formula	space group	case	theory	result
TiNi2Al5	Cm	-	r2SCAN+rVV10	atomic volume 14 A^3/atom
CO2-III	Cmce	-	rVV10	orientationally averaged effective hole mass (harmonic average) 2.768 m₀
Mo3Pt12Al	P4/mmm	-	OFR2	net spin moment 0.3 Bohr magnetons per atom
Mg2LiCd3Cu2	C222	-	AM05	near-Fermi-level density of states (DOS, window half-width ≈ 0.2 eV) 0.243 states/eV per atom
Hf4Fe3Pt	Pmmm	spins ferromagnetic	rMS-RPBEl	near-Fermi-level density of states (DOS, window half-width ≈ 0.4 eV) 0.592 states/eV per atom; near-EF spin polarization 35.23 %; largest single-site spin moment (m_max) 1.195 μB
MgBeSi2As4	I-4	-1% equibiaxial strain in (001)	PBEsol	atomic volume 21 A^3/atom
SrRhO6I	P312	-	r2SCAN	electron band mass 0.93 m₀
Co3Pt2Cu	C2/m	-	EAM (force field)	wavenumber of the lowest-lying optical phonon at the Brillouin zone centre (negative if imaginary) 81.31 cm-1